First-principles data

KTeSe (C2/c) was studied in r2SCAN+rVV10, where its formation enthalpy equals -0.67 eV atom⁻¹.
Within DFT-r2SCAN, KCuThTeS2 (Cmcm) is found to have a formation enthalpy of -1.51 eV atom⁻¹.